| crystal | space group | case | theory | remark | result |
|---|---|---|---|---|---|
| triclinic ordered GeSe₀.₂₅S₀.₇₅ | P1̄ | Sc substitutional on Ge (Sc(Ge)), an ordered alloy, on the 2i site with 3 S neighbours at a mean 2.44 Å, with the pure elements as reservoirs | rev-vdW-DF2 with HSE06 band edges | not checked against measurements | defect formation energy E^f for a mid-gap Fermi level -2.46 eV; stable charge state q at midgap E_F 1 e |
| fluorinated monoclinic HfO₂(001) (7.6 bridging fluorine atoms per square nanometre), modified by replacement of O with 2 fluorine atoms, 5.7 per square nanometre | - | recoil ejection of HfF from the surface, kick along the outward normal to the group HfF as a whole, which has 2 Hf-O and 5 Hf-F bonds to the surface and whose Hf lies 1.61 Å below the highest atom, 1.06 nm² cell at 0 K, one trajectory after a recoil of 7.658 eV | r²SCAN molecular dynamics | may be off, as the trajectory didn't conserve energy well | outgoing polar angle θ_out of HfF₄ at the point of escape 13 °; translational kinetic energy of HfF₄ parallel to the surface at the moment of escape 0.04 eV; KE_rot + KE_vib of HfF₄ as it clears the surface 0.90 eV; kinetic energy E_k of the slab as the HfF₄ comes free of the surface 1.48 eV; maximum displacement magnitude among slab atoms when the HfF₄ has just cleared the surface 1.75 angstrom |
| interstitial H near the interface of orthorhombic HfO2(100) on amorphous SiO2 | - | 2.8 Å into the amorphous SiO2 from interface 2, bonded to 1 O at charge +1, bonded to 1 Hf + 1 Si at charge -1 | hybrid DFT (HSE06) | one site in one model; one charge is only metastable; its depth differs with its charge; this method missed its lab check | thermodynamic transition level (+1/0) with respect to the valence band maximum of orthorhombic HfO₂ 6.28 eV; (+1/0) CTL below the CBM of orthorhombic HfO₂ -0.25 eV; +1/0 trap level above the valence band edge of amorphous SiO₂ 6.75 eV; (+1/0) charge transition level below the CBM of amorphous SiO₂ 0.73 eV |
| zinc blende Si₀.₅Ge₀.₅ | - | Cr interstitial (Crᵢ), an ordered alloy, charge +1, spin 5/2, about Td symmetry, nucleus: Si with 4 Ge at 2.40 Å, 6.07 Å from the atom with the most spin, mean of 12 alike | DD-PBE0 on HSE06 geometries | the isotropic part lacks core polarization | ²⁹Si isotropic hyperfine coupling constant -1.25 MHz; ²⁹Si anisotropic HFCC A_aniso (A∥ = A_iso + 2A_aniso) -0.16 MHz |
| gas-phase conversion of HfHF₃ to HfH₂F₂ via protonolysis by H₂ with release of HF | - | - | collision-limit rate theory on r²SCAN-D4//ωB97X-D3(BJ) | the same calculation in ωB97M-V missed its lab check on rates; no saddle was found, and the real rate may be far lower | log10 of an upper limit on the rate constant (cm³ molecule⁻¹ s⁻¹) at 100 °C in the high-pressure limit -40.5; log10 of an upper limit on the rate constant (cm³ molecule⁻¹ s⁻¹) at 200 °C in the high-pressure limit -33.6; log10 of an upper limit on the rate constant (cm³ molecule⁻¹ s⁻¹) at 300 °C in the high-pressure limit -29.1; log10 of an upper limit on the rate constant (cm³ molecule⁻¹ s⁻¹) at 400 °C in the high-pressure limit -26.0 |
| HI* dissociation into H* and I* on F-covered Mo(110) (10.7 F atoms nm⁻²) | - | 1.12 nm² cell | harmonic transition-state theory on rev-vdW-DF2 | this method missed its lab check on clean surfaces' barriers; the layer has a lower arrangement that the search missed; the layer rearranges into a higher form than its reference, and a lower one may exist; any barrier to entering the layer is left out; the saddle is mainly another motion than the bond's breaking | decadic logarithm of the reactive sticking coefficient at 300 °C in the absence of blocking by the layer 0.0 |
| surface-hydroxylated bixbyite-structured In₂O₃(111) bearing 3.4 bridge-bonded OH per nm² | - | Hf atom (in C8H25HfN4; bonded to 4 N, and to 2 O of the surface) of reacted Hf(NMe2)4 (turned into C8H25HfN4 (with H from the slab, on In and O)), coverage 0.56 per nm² | r²SCAN+rVV10 | other products may be lower | minimum Hf–N bond length 2.07 angstrom; longest Hf–N bond length 2.35 angstrom; distance from Hf to the nearest surface O atom 2.18 angstrom; maximum Hf–O bond distance to the substrate 2.22 angstrom; vertical offset Δz from the highest non-H atom of the pre-adsorption surface 1.5 angstrom |
| single C atom inserted into amorphous Ti₃₅Si₂₂N₄₃ | - | in one cell, at the highest saddle of the easiest endless path, with nearby atoms Si 1.77, Ti 1.94, Ti 1.98 Å away, without zero-point energy | DFT (r2SCAN) | not checked against measurements; for H in metallic glasses such barriers are mostly above the measured ones; a learned potential made the glass | E_P per atom, from diamond 2.97 eV |
| trigonal Ta₂N | P3̄1m | Mo interstitial (Moᵢ) | PBEsol on r²SCAN geometries | not checked against measurements | Mo defect formation energy (reference: elemental bulk Mo) 7.22 eV |
| AlN | - | complex formed by an O substitutional on N and a C substitutional on N (O(N)–C(N)), charge +1, spin 1/2, about C1 symmetry, nucleus: Al with 2 N at 1.86 to 1.87 Å, 1 C at 1.91 Å and 1 O at 1.96 Å, 1.91 Å from the atom with the most spin | hybrid DFT (HSE06) | the isotropic part lacks core polarization | a_iso(²⁷Al) -33.0 MHz; ²⁷Al dipolar hyperfine coupling b (A_∥ = a_iso + 2b) 0.71 MHz |
| amorphous Ga-Zn oxide (Ga:Zn = 5:1) | - | Ga atom (bonded to 4 O; 2.89 Å from the defect) at an O vacancy (charge +2; the missing O was bonded to 3 Ga; nearest metals Ga at 2.0 Å, Ga at 2.1 Å, Ga at 2.7 Å, Ga at 2.9 Å and Ga at 3.3 Å) | DFT (r2SCAN) | such values missed their lab check; a learned potential made the glass; includes a lasting rearrangement of the glass | ⁷¹Ga quadrupolar coupling constant C_Q 14.4 MHz; EFG asymmetry parameter η 0.41 |
| interstitial O in amorphous In-Ga-Zn oxide (In:Ga:Zn = 2:3:1) | - | - | HISS | a learned potential made the glass; not checked against measurements; it may sooner change its charge at most sites; a lower hop is often missed | standard deviation over sites of the lowest single-hop barrier (charge 0, the O-O bond passes to another pair of O) 0.28 eV |
| amorphous GeSe₂ network | - | reaction Ge-Se + HCl → Ge-Cl + H-Se of one molecule with one Ge-Se bond, at one 2.35 Å bond picked as typical, with the attacked Ge bonded to 4 Se, and the leaving Se to 2 Ge at an angle of 107° to the bond, in the product | r²SCAN+rVV10 | a learned potential made the glass | leaving-group distance d(Ge–Se_lg) at the attacked Ge 3.75 angstrom; distance between the attacked Ge and the Cl of the molecule 2.20 angstrom; Cl(molecule)–H(transferred) distance 3.76 angstrom; Se(leaving)–H(transferred) distance 1.52 angstrom |
| the reaction Al(CH3)2Cl* → Al(CH3)2* + Cl* on Al-terminated Al3Ti(110) precovered with 17.1 Al per nm² | - | 1.4 nm² cell | optB88-vdW//rev-vdW-DF2 | the same calculation in rev-vdW-DF2 missed its lab check on clean surfaces' barriers; the clean surface's value is doubtful | TS energy shift, covered minus clean surface, gas-referenced 0.44 eV |
| hydroxylated monoclinic ZrO₂(1̄11) surface (4.5 bridging OH/nm²) | - | surface O atom (bonded to H and 2 Zr, and to Co of the adsorbate; donating an H bond to O; 0.3 Å below the adsorbate-free surface's top heavy atom) beside reacted dicobalt hexacarbonyl tert-butylacetylene (rearranged), coverage 0.75 per nm² | PBEsol ΔSCF on r²SCAN+rVV10 geometries | its lab check passed, but had no case like this; other products may be lower | binding energy E_b of the oxygen 1s level with respect to the vacuum level of the surface without adsorbates (calibrated to one measured line) 536.41 eV; O 1s chemical shift referenced to the substrate's own O 1s line 1.58 eV |
| a single Zn adatom at an A step (with a square microfacet) of Ir(111) | - | - | transition-state theory on PBEsol with r²SCAN+rVV10's prefactor | the same calculation in r2SCAN+rVV10 missed its lab check on barriers; only a scale, as the barrier is under 3 kT | terrace diffusion hop rate per path at 250 °C 1.2e+11 s⁻¹; terrace diffusion hop rate per path at 400 °C 2.2e+11 s⁻¹ |
| NiSi | Pnma | Al-N pair (Al on Si's site and N off-centre on a vacant Ni site), MnP type structure, 96-site supercell, 1.89 Å apart, on lattice sites 2.31 Å apart, sharing 1 host neighbour, N beside 2 Si and 1 Ni | DFT (r2SCAN) | not checked against measurements; may include binding to the vacancy beside N; the interaction reaches far, so further shells and periodic images may matter | binding energy E_b (positive values indicate an attractive interaction) 0.335 eV |
| gaseous Co(tmeda)(C4H14NSi2)2 (C4H14NSi2 has SMILES C[SiH](C)[N-][SiH](C)C) | - | from the crystal with space group P21/c, 4 formula units per primitive cell | r²SCAN on an unrelaxed geometry taken from a crystal | - | S = 1/2 state energy relative to S = 3/2 75 kJ/mol; S = 5/2 state energy relative to S = 3/2 366 kJ/mol |
| Si | - | complex formed by a Ni interstitial and In at a substitutional site (Niᵢ–In(Si)), net spin 1 μB at charge 0 and 0 μB at charge -1, in a metastable form at charge 0 | DD-r²SCAN | depends on the cell's size; from an extrapolated curve; such barriers missed their lab check, and real ones can be far lower | E_b,p (classical, CC diagram, q = -1 before capture) 0.76 eV |
| amorphous In-Ga-Zn oxide (In:Ga:Zn = 3:1:2) | - | In atom (bonded to 6 O; 3.96 Å from the defect) at interstitial H (charge -1; as a hydroxyl; nearest metals Ga at 2.4 Å, Ga at 2.5 Å, In at 2.6 Å, In at 2.7 Å and Zn at 3.2 Å) | DFT (r2SCAN) | not checked against measurements; a learned potential made the glass; it may ionize in a larger cell; metals trap two of the electrons, and in HSE06 such forms are almost never as stable as charge +1; without the cell's charged background, about 0.2 eV higher per unit of positive charge; with the core hole its sign may differ | initial-state indium 1s core-electron binding energy minus its mean value in the film without defects 0.12 eV; initial-state chemical shift of the In 1s XPS binding energy from the same atom's defect-free value 0.00 eV |
| hexagonal MoC | P6̄m2 | Li diffusion by exchange with a vacancy, on Mo's site, paired with a vacancy of Mo | DFT (r2SCAN) | - | Q_Bader(Li), lowest-energy state 0.86 e; magnetic moment of the lithium atom in the minimum-energy configuration 0 Bohr magnetons; relaxation volume Ω_rel of the lowest-energy state -0.2 Å3; shortest Li–C interatomic distance in the most stable configuration 2.35 angstrom; shortest Li–Mo interatomic distance in the most stable configuration 2.87 angstrom |
| O vacancy with 2 N in place of 2 O beside it near the interface of Al2O3 on GaN(0001) | - | 0.8 Å into the amorphous Al2O3 from interface 1, the Ga face, (0001), of GaN against Al2O3 | hybrid DFT (HSE06) | one site in one model; a metastable level; involves a charge at which two N have bonded as N2 or its anion; the defect moves or rebonds away from this site; includes a wider rearrangement of the stack; this method missed its lab check | energy of the +3/+2 transition level relative to the valence-band edge of GaN 1.47 eV; energy of the +2/+1 transition level relative to the valence-band edge of GaN 1.63 eV |
| amorphous indium-gallium oxide (3:1 In:Ga) | - | O atom (bonded to 4 In; 3.65 Å from the defect) at an O vacancy (charge +2; the missing O was bonded to 4 In; nearest metals In at 2.1 Å, In at 2.2 Å, In at 2.4 Å, In at 2.6 Å and In at 3.5 Å) | DFT (r2SCAN) | not checked against measurements; a learned potential made the glass; the structure isn't a minimum in HSE06; without the cell's charged background, about 0.2 eV higher per unit of positive charge; with the core hole its sign may differ | initial-state oxygen 1s core-electron binding energy minus its mean value in the film without defects 0.37 eV; initial-state chemical shift of the O 1s XPS binding energy from the same atom's defect-free value -0.08 eV |
| amorphous InGaZnO4 with 6.9 OH per nm² | - | band of the O-H stretch of weakly hydrogen-bonded OH bonded to two Zn (one mode per cell) at the reacting site after the step O-H* + O-MoO2Cl* → (O)2MoO2* + HCl (earlier: MoO2Cl2 binds at O-H and loses Cl as HCl), 1.2 nm² cell | DFT-PBEsol | not checked against measurements; one small patch, and a learned potential made the glass; the product may have lower forms | out-of-plane IR intensity per cell 15 km/mol |
| Mn_6 cluster on a 1T-PtSe₂ monolayer | - | lowest form found, unreacted with the surface | rev-vdW-DF2 | the same calculation in r2SCAN+rVV10 missed its lab check; rests on an intact structure that is metastable against reacting with the surface; a cluster reacted with the surface in this method; its magnetic state differs between methods; the flat form isn't level | energy released per atom on forming the adsorbed cluster from free gas-phase atoms (positive if exothermic) 2.22 eV |
| substitutional La on the Mo site in freestanding 2H-MoSe₂ monolayer | - | - | r²SCAN+rVV10 + spin-orbit coupling | such values missed their lab check | (+1/0) level relative to the valence band maximum -0.28 eV; (+1/0) level's depth below the conduction band minimum 1.75 eV; vacuum-referenced (+1/0) charge transition level -5.76 eV |
| tetragonal Al₃Ru₂ | I4/mmm | isolated [110] wire in vacuum, 0.44 nm in diameter,, 5 atoms per repeat, as Al3Ru2 | PBEsol + non-self-consistent spin-orbit coupling on rescaled r²SCAN geometries | functionals differ widely on its moments; its moments gain little, and may vanish with more k-points | Fermi-level DOS per atom 0.954 states/(eV atom) |
| interstitial H in amorphous In-Sn-Zn oxide (In:Sn:Zn = 4:1:1) | - | 150-atom sample no. 3 | HSE06 (relaxed in HSE06) + transition-state theory with r²SCAN prefactors | a learned potential made the glass; the activation energy is too high, to judge by measurements on In-Ga-Zn oxides; the highest saddle's energy is only estimated | log₁₀(D / cm² s⁻¹) in charge state +1 at 100 °C -17.6; log₁₀(D / cm² s⁻¹) in charge state +1 at 200 °C -14.0; log₁₀(D / cm² s⁻¹) in charge state +1 at 300 °C -11.7; log₁₀(D / cm² s⁻¹) in charge state +1 at 400 °C -10.1 |
| TiSi(210) slab with one Sn atom substituted at the Ti site 0.8 Å below its Si/Ti-terminated surface | - | axes b < c < a, Sn relaxes off the site | BEEF-vdW on rescaled rev-vdW-DF2 geometries | the same calculation in rev-vdW-DF2 missed its lab check on pure metals | substitution energy referenced to solid α-Sn and solid Ti 2.24 eV; E_seg (vs. equivalent site 5.1 Å deep, negative when this site is preferred) -2.42 eV |
| initially clean anatase TiO₂(001) after adsorption of 3.1 HCl/nm² | - | 1.28 nm² cell | r²SCAN+rVV10 | a rebuilt layer, which a real surface needn't reach; from a provisional projection; the starting surface has a lower form | average ICOHP of uncleaved oxygen–titanium back bonds before the surface is modified (raised surface O with 2 added H attached) -7.91 eV; mean ICOHP per surviving O–Ti back bond on the modified surface (lifted surface O bonded to 2 of the added H atoms) -2.89 eV |
| amorphous Ir₄₅Ta₅₅ with one added Zn atom | - | relaxed from the largest voids, mean over sites | RPBE on r²SCAN geometries | not checked against measurements; a learned potential made the glass | solution energy with respect to elemental bulk Zn 0.28 eV |
| InF₃(011̄2) slab | - | ligand transfer F* + SOCl2 → Cl* + SOFCl, which hands Cl to a top In atom (originally bonded to 6 F), 1.17 nm² cell | rev-vdW-DF2//r²SCAN+rVV10 | r2SCAN+rVV10 missed its lab check on barriers; the barrier may be largely the molecule's release from another site | E_a from the adsorbed state 0.37 eV; E_TS relative to the separated reactants -0.12 eV; reverse activation barrier relative to the adsorbed products 0.36 eV; E_a,overall (largest rise from any state to a later one, incl. desorption) 0.37 eV |